cassiterite (SnO2), Cl_O, defect charge +1, conc. 1E20 cm-3, w/o free-carrier scattering, directional avg. by HSE06 (partly with r²SCAN force constants) + T-matrix and Boltzmann transport (remark: the same calculation in r2SCAN missed its lab check on dopants that give free carriers; the defect's scattering is probably a little low; rough, as an atom is too loosely held to be harmonic) => lattice thermal conductivity at 300 K (free paths limited by boundaries to 20 nm) 10.9 W/(m K), lattice thermal conductivity at 300 K (free paths limited by boundaries to 100 nm) 19.9 W/(m K), lattice thermal conductivity at 300 K (free paths limited by boundaries to 1000 nm) 30.8 W/(m K)
O vacancy with added NH near the interface of SiO2 on Si(001) (model 2), at a depth of 1.4 Å in amorphous SiO2 from interface 1 by r2SCAN meta-GGA (remark: one site in one model; shallow levels aren't counted) => stable charge across the gap of Si 0.00 e
solution-phase (water) oxidation of the Si-C bond of Si(OH)2F-CH3, a low-k organosilicate cluster model, by HO2⁻, microsolvated by 3 additional H2O, c(etchant) = 1 mol/L, oxidation in multiple steps by LC-ωPBE-D3(BJ)/SMD//B3LYP-D4 (remark: this method missed its lab check) => Gibbs energy barrier at 25 °C (largest rise from the reactants or any minimum reached first) 158.0 kJ/mol, log10 of the Eyring rate per bond in s⁻¹ (25 °C, 1 mol/L of etchant) -14.9
amorphous HfO2 layer contacted on both sides by Pt(111), O atom (bonded to 3 Hf at 2.00 to 2.15 Å; 2.8 Å from the defect's centre; 3.1 Å into the amorphous HfO2 from the electrode's outer plane) at interstitial N (0.9 Å outside the electrode's outer plane) in a stack by r²SCAN ΔSCF (remark: atoms' shifts narrowly missed their lab check; one small model of the interface; the stack has a lower, rebuilt form; the oxide's binding energies are probably too high) => core-level O 1s binding energy (from the Fermi level, calibrated to one measured line) 529.30 eV
Y on Ru's site in amorphous Ru80P20, mean over sites by r2SCAN meta-GGA (remark: a learned potential made the glass) => Bader charge of Y 1.57 e, Bader volume of Y 12.4 Å³, magnetic moment of Y 0 μB, distance from Y to its nearest atom 2.71 Å
α-cristobalite SiO2(101) with a single-silanol surface concentration of 4.9 × 10¹⁴ cm⁻², reaction O-SiH2I* + N2O → O-SiHI(OH)* + N2 (oxidant's insertion; following O-H* + SiH2I2 → O-SiH2I* + HI; the grafted Si is bonded to one O of the surface), 1.63 nm² supercell by RPBE//r²SCAN+rVV10 (remark: not checked against measurements) => activation barrier (from the adsorbed state) 1.82 eV, transition-state energy (relative to the separated reactants) 1.93 eV, reverse barrier (from the adsorbed products) 5.42 eV, overall barrier (largest rise from any state to a later one, desorption included) 1.93 eV
amorphous In-Zn oxide (In:Zn = 2:1), O atom (bonded to 3 In and 1 Zn at 1.97 to 2.25 Å), defect-free, quenched sample 6 by r²SCAN with semicore states (remark: such values missed their lab check; a learned potential made the glass) => quadrupole coupling C_Q of ¹⁷O 2.13 MHz
monoclinic HfO2 [P21/c], Ta_i, global-minimum configuration found for each charge state by r2SCAN meta-GGA (remark: not checked against measurements) => transition level above valence band (+1/0) 3.79 eV, pressure coefficient of the transition level's height above the valence band (+1/0) -2 meV/GPa, pressure coefficient of the transition level's depth below the conduction band (+1/0) 7 meV/GPa
OH/H-terminated Ge(100)-(2×1) (one of each per dimer, all OH on the same side of the dimer row), band of the O-H stretch of weakly hydrogen-bonded OH bonded to Ge and Hf (one mode per cell) at the reacting site after the step O-H* + HfCl4 → O-HfCl3* + HCl, cell area 1.3 nm² by r²SCAN+rVV10 (remark: not checked against measurements; the product may have lower forms) => infrared intensity (per cell, field normal to the surface) 23 km/mol
acac* + HCOOH* → Hacac* + HCOO* on Cu(111), Hacac: acetylacetone (enol), acac: acetylacetonate by harmonic transition-state theory on RPBE//rev-vdW-DF2 (remark: no saddle, as the path falls straight to the products) => log10 of the forward rate constant in s⁻¹ (200 °C, per site at unit coverages) 4.2, log10 of the forward rate constant in s⁻¹ (300 °C, per site at unit coverages) 5.3, log10 of the forward rate constant in s⁻¹ (400 °C, per site at unit coverages) 6.0, log10 of the backward rate constant in s⁻¹ (300 °C, per site at unit coverages) 0.3
TiAlN2 [I41/amd], I bound to the N vacancy, I next to 3 Al, 3 Ti and 10 N by r²SCAN+rVV10 on rescaled r²SCAN geometries (remark: not checked against measurements; the small cell strains the interstitial, raising its energy; the small cell strains the trapped impurity, raising its energy) => binding energy of interstitial I to the vacancy (positive if they attract, without zero-point energy) 5.97 eV, binding energy of interstitial I to the vacancy (positive if they attract, with zero-point energy from r2SCAN) 5.97 eV
V substituting for Ru in amorphous Ru50Ti50, site average by RPBE on r²SCAN geometries (remark: not checked against measurements; a learned potential made the glass; sites were chosen for an easy hop of the host's atom) => binding energy to a neighbouring Ru vacancy (positive if they attract) -0.31 eV, barrier to hop into a neighbouring Ru vacancy 0.43 eV
alpha-Al2O3 [R-3c], Na on Al's site, charge +1, spin 3/2, about C3 symmetry, nucleus: O with 4 Al at 1.87 to 2.03 Å, 2.17 Å from the atom with the most spin, mean of 3 alike by HSE06 hybrid DFT (remark: the ground state is unsure) => net p spin on the atom (in its PAW sphere) 0.262 electrons
amorphous InGaZnO4, O atom (bonded to 2 Ga and 2 Zn; 2.43 Å from the defect) at an O vacancy holding one H (charge -1; as H on metal; the missing O was bonded to 2 Ga and 1 Zn; nearest metals Ga at 1.4 Å, Zn at 1.9 Å, Ga at 2.3 Å, Ga at 3.0 Å and Zn at 3.4 Å) by r2SCAN meta-GGA (remark: not checked against measurements; a learned potential made the glass; it may ionize in a larger cell; metals trap two of the electrons, and in HSE06 such forms are almost never as stable as charge +1; without the cell's charged background, about 0.2 eV higher per unit of positive charge; with the core hole its sign may differ) => initial-state O 1s binding-energy shift (relative to its element's mean in the defect-free film) 0.42 eV, initial-state O 1s binding-energy shift (relative to the same atom without the defect) -0.28 eV
c-Si, Na_i–Pt_Si pair, charge 0, spin 1/2, about C1 symmetry, nucleus: Si with 1 Pt at 2.33 Å and 3 Si at 2.33 to 2.38 Å, 2.33 Å from the atom with the most spin by DD-PBE0 on HSE06 geometries (remark: the ground state is unsure; the isotropic part lacks core polarization) => isotropic ²⁹Si hyperfine coupling a -49.1 MHz, axial ²⁹Si hyperfine coupling b (A∥ = a + 2b) -15.2 MHz
2-atom cobalt nucleus on the surface of monolayer MoTe2, best structure from the search, no reaction with the substrate by r²SCAN+rVV10 (remark: this method missed its lab check; an atom lies within the surface; a much lower form may have been missed; rests on an intact structure that is metastable against reacting with the surface; the flat form isn't level; the reference is hcp Co, though this method puts fcc lower) => energy per atom relative to the bulk metal 1.85 eV
bare Ti(0001), ordered monolayer of the amine C18H39N (R-NH2 → RNH2*, R = octadecyl), 4.49 molecules per nm², 1 per cell by r²SCAN+rVV10 on rev-vdW-DF2 geometries (remark: this kind of calculation missed its lab check; r2SCAN+rVV10's magnetism here may be an artefact; such changes were mostly too negative; without spin, though the layer may be magnetic) => change in work function on coating -2.95 eV
cubic Y2O3 [Ia-3], N_O–Hf_Y pair, global-minimum configuration found for each charge state by HSE06 hybrid DFT (remark: the supercell may bias an open shell's anisotropy; unreliable, as a carrier is only weakly bound; not checked against measurements) => slope of the formation energy with tensile biaxial strain in the (001) plane (charge -1, Fermi level at the valence band top, minimum over orientations) 14 meV/%, slope of the formation energy with tensile biaxial strain in the (001) plane (charge -1, Fermi level at the valence band top, maximum over orientations) 27 meV/%, slope of the formation energy with tensile strain under uniaxial stress along [110] (charge -1, Fermi level at the valence band top, minimum over orientations) -7 meV/%, slope of the formation energy with tensile strain under uniaxial stress along [110] (charge -1, Fermi level at the valence band top, maximum over orientations) 29 meV/%
2H-AlN, Ge_Al, charge state +1 by HSE06 (partly with r²SCAN force constants) + T-matrix (remark: not checked against measurements; the defect's scattering is probably a little low; a charged defect's resonance can depend on the cell's size) => lowest resonant phonon-scattering frequency (sharp or broad, from the scattering phase shifts) 6.7 THz
bare Cu2O(111) surface, C atom (in C4H10AlO; bonded to 3 H and C, and to Cu of the surface) of reacted AlMe2(OiPr) (split into C4H10AlO (on Cu and O) and CH3 (on O)), coverage 0.81 × 10¹⁴ cm⁻² by HSE06 ΔSCF on r²SCAN+rVV10 geometries (remark: its lab check passed, but had no case like this; another termination may be more stable; the surface is metastable, as it has a lower form; includes a rearrangement of the slab; other products may be lower) => core-level C 1s binding energy (from the vacuum level of the adsorbate-free surface, calibrated to one measured line) 290.52 eV
2H-WSe2 [P63/mmc], Ba_W by DD-RSH-CAM => highest stable charge 0.00 e
cubic diamond (C), Ga_C, charge +1, spin 1, about C3v symmetry, nucleus: C with 4 C at 1.52 to 1.55 Å, 2.34 Å from the atom with the most spin, mean of 3 alike by DD-PBE0 on HSE06 geometries (remark: probably depends on the cell's size) => isotropic ¹³C hyperfine coupling a 5.20 MHz, axial ¹³C hyperfine coupling b (A∥ = a + 2b) 2.13 MHz, net spin on the atom (in its Voronoi cell) 0.029 electrons
reaction TiCpCl2* → TiCl2* + (Cp)* on Si-terminated TiSi(210) (axes b < c < a) by r²SCAN+rVV10//rev-vdW-DF2 (remark: this method puts whole depositions too far uphill) => reaction energy (each species adsorbed separately) 0.73 eV
HfZrO4 [Pc], Rh_Hf, total magnetization (μB): 1 for q = -2, 0 for q = -3, metastable minimum for q = -2 by r2SCAN meta-GGA (remark: such barriers missed their lab check, and real ones can be far lower) => classical capture barrier from the configuration-coordinate curves (electron capture at charge -2) 0.07 eV, Marcus capture barrier (electron capture at charge -2) 0.07 eV
h-BN [P63/mmc], Mg on B's site, at the measured lattice, charge +1, spin 1, about C3v symmetry, nucleus: B with 3 N at 1.43 to 1.45 Å, 1.43 Å from the atom with the most spin, mean of 6 alike by PBEsol on HSE06 geometries => isotropic ¹¹B hyperfine coupling a -3.92 MHz, axial ¹¹B hyperfine coupling b (A∥ = a + 2b) 1.98 MHz, quadrupole coupling eQVzz/h of ¹¹B 3.43 MHz, net spin on the atom (in its Voronoi cell) 0.010 electrons
MgO [Fm-3m], B on Mg's site next to N on O's site, charge 0, Cs symmetry, local vibrational mode: the 3rd highest of 4 by RPBE at r²SCAN's lattice (remark: its lab check passed, but had no case like this) => harmonic wavenumber 802 cm-1
o-Hf0.5Zr0.5O2(100) on a-Al2O3, Al atom (bonded to 5 O at 1.80 to 1.90 Å; 2.3 Å from the defect's centre; 0.8 Å into the amorphous Al2O3 from the interface) at an O vacancy (charge 0; at the interface) in a stack by r²SCAN ΔSCF on HSE06 geometries (remark: atoms' shifts narrowly missed their lab check; one small model of the interface; the alloy is an ordered stand-in; the frozen core made Al's shifts 12% off in test molecules) => core-level Al 2p binding-energy shift (relative to the mean line inside the amorphous Al2O3 without the defect) -0.66 eV
elementary step Si3H8* → SiH3SiHSiH3* + H* on the Co/Si-terminated CoSi(100) surface precovered by 2.6 acac nm⁻², 1.56 nm² cell, acac: acetylacetonate by rev-vdW-DF2 => Si-H distance in the transition state (breaking bond) 2.83 Å, magnitude of the transition state's imaginary frequency (rigid slab) 451 cm-1, net Bader charge on the adsorbate in the transition state -0.29 e, zero-point correction to the forward barrier -0.06 eV
a single Na adatom on TiN(111), with a full layer of O in the places of the next N by r²SCAN+rVV10 (remark: this method missed its lab check on metal adatoms; an idealized termination) => adsorption energy from the free atom (negative if bound) -2.993 eV
gas-phase reaction HfI4 + SiH3OSiOSiH3 → Hf(SiI(OSiH3)2)I3, second reactant: a molecular model of a twofold Si, which is a silylene; surface modeled: silica by ωB97M-V//ωB97X-D3(BJ) (remark: not checked against measurements; the new group bends back onto the metal, which a surface may not allow; the bond is only partly broken in the product) => Gibbs energy of reaction at 100 °C and 1 bar 9.1 kJ/mol
Ta2N [P-31m], B_i, ground-state site, B source: B2H6, by-product: H2 by RPBE on rescaled r²SCAN geometries (remark: not checked against measurements; the lowest interstitial has a host atom off its site, which may take a high barrier to reach; in the undisturbed crystal it would dissolve less, bind to vacancies more strongly and perhaps move faster) => solution energy (without zero-point energy) 0.31 eV, solution energy (with zero-point energy from r2SCAN) 0.02 eV
4-layer GaS in the AbbA-BaaB-AbbA-BaaB stacking order, stacking notation starts at the bottom, capitals mark anions by optB86b-vdW (remark: not checked against measurements) => spacing between the facing atomic planes of layers 1 and 2 (from the bottom) 3.151 Å, spacing between the facing atomic planes of layers 2 and 3 (from the bottom) 3.145 Å, spacing between the facing atomic planes of layers 3 and 4 (from the bottom) 3.151 Å